Calculated properties

- polar orthorhombic (Pca21) Hf0.5Zr0.5O2 with Sn on 6.25% of the cation sites, polar-phase (001) in-plane lattice, ε∥ = -2%, this phase in its lowest-energy epitaxial orientation, single quasirandom Hf15Zr15Sn2O64 supercell: r²SCAN+rVV10 Bader charge of Sn (average) 2.60 e, Bader charge of Hf (average) 2.73 e, Bader charge of Zr (average) 2.69 e, Bader charge of O (average) -1.35 e